At the SOGGA level, CuAuMg6Zn4 (Imm2) (remark: doubtful: the cell and its end members may not have kept one structure) shows an energy of mixing from AuMg3Zn2 and CuMg3Zn2 in the Amm2 structure of 3.890 meV/atom.